Simulation summary

- Ru2P in Pnma: the RPA on formation and cohesion (on PBEsol's orbitals) atomisation energy per atom within the random phase approximation (RPA) 5.83 eV/atom, ACFDT-RPA formation energy -0.38 eV/atom
- ordered Li4Sn0.5Si0.5 in I41/a: the RPA on formation and cohesion (on r²SCAN's orbitals) atomisation energy per atom within the random phase approximation (RPA) 2.22 eV/atom
- YPdAs in P-62m: the RPA on formation and cohesion (on PBEsol's orbitals) atomisation energy per atom within the random phase approximation (RPA) 4.75 eV/atom
- orthorhombic-I zirconium dioxide: the RPA on formation and cohesion (on PBEsol's orbitals) atomisation energy per atom within the random phase approximation (RPA) 7.23 eV/atom [experimental value: ZrO2 (P21/c): cohesive energy 7.59 eV per atom (atomization enthalpy at 298 K, from measured heats, thermochemical cycle)]
- RhSn in P213: the RPA on formation and cohesion (on PBEsol's orbitals) atomisation energy per atom within the random phase approximation (RPA) 4.78 eV/atom
- cubic BaSnO3 in Pm-3m: the RPA on formation and cohesion (on PBEsol's orbitals) atomisation energy per atom within the random phase approximation (RPA) 4.87 eV/atom
- CaAl2Si2 in P-3m1: the RPA on formation and cohesion (on PBEsol's orbitals) atomisation energy per atom within the random phase approximation (RPA) 3.65 eV/atom, ACFDT-RPA formation energy -0.32 eV/atom
- Ca3Al2Si2 in Immm: the RPA on formation and cohesion (on PBEsol's orbitals) atomisation energy per atom within the random phase approximation (RPA) 3.24 eV/atom, ACFDT-RPA formation energy -0.44 eV/atom
- epsilon1-copper germanide in Pmmn: the RPA on formation and cohesion (on PBEsol's orbitals) atomisation energy per atom within the random phase approximation (RPA) 3.36 eV/atom, ACFDT-RPA formation energy -0.02 eV/atom
- Y2InAs in Cmcm: the RPA on formation and cohesion (on PBEsol's orbitals) atomisation energy per atom within the random phase approximation (RPA) 4.40 eV/atom
- YCu2As2 in P-3m1: the RPA on formation and cohesion (on PBEsol's orbitals) atomisation energy per atom within the random phase approximation (RPA) 3.90 eV/atom
- LiCo2Ge in Fm-3m: the RPA on formation and cohesion (on PBEsol's orbitals) atomisation energy per atom within the random phase approximation (RPA) 3.63 eV/atom
- dicalcium stannide (Ca2Sn) in P63/mmc: the RPA on formation and cohesion (on PBEsol's orbitals) atomisation energy per atom within the random phase approximation (RPA) 2.71 eV/atom
- magnesium orthovanadate (Mg3V2O8) in R-3m: the RPA on formation and cohesion (on PBEsol's orbitals) atomisation energy per atom within the random phase approximation (RPA) 5.27 eV/atom, ACFDT-RPA formation energy -2.70 eV/atom
- Ti2Ga3 in P4/m: the RPA on formation and cohesion (on PBEsol's orbitals) atomisation energy per atom within the random phase approximation (RPA) 3.83 eV/atom
- ordered Zr0.5Ti0.5B2 in Immm: the RPA on formation and cohesion (on PBEsol's orbitals) atomisation energy per atom within the random phase approximation (RPA) 6.41 eV/atom
- SrAuP in P63/mmc: the RPA on formation and cohesion (on PBEsol's orbitals) atomisation energy per atom within the random phase approximation (RPA) 3.66 eV/atom, ACFDT-RPA formation energy -0.96 eV/atom
- NaTlSn2 in I4/mmm: the RPA on formation and cohesion (on PBEsol's orbitals) atomisation energy per atom within the random phase approximation (RPA) 2.43 eV/atom
- Ba2CdAs2 in Cmc21: the RPA on formation and cohesion (on PBEsol's orbitals) atomisation energy per atom within the random phase approximation (RPA) 3.11 eV/atom
- Ru3ZnSi2 in P4/mmm: the RPA on formation and cohesion (on PBEsol's orbitals) atomisation energy per atom within the random phase approximation (RPA) 5.31 eV/atom, ACFDT-RPA formation energy -0.44 eV/atom
- ScCoC2 in P4/nmm: the RPA on formation and cohesion (on PBEsol's orbitals) atomisation energy per atom within the random phase approximation (RPA) 5.81 eV/atom
- Pd2CuSn in Fm-3m: the RPA on formation and cohesion (on PBEsol's orbitals) atomisation energy per atom within the random phase approximation (RPA) 3.83 eV/atom